formula & symmetry & functional & formation enthalpy [eV per atom] \\
\hline
Mg2CuInS4 & I-42m & LDA & -1.04 \\
YScN2 & C2/m & HSE06 & -1.89 \\
Ra2CdSeO6 & Fm-3m & PBEsol & -1.71 \\
Mg2YAu2 & I4/mmm & LAK & -0.62 \\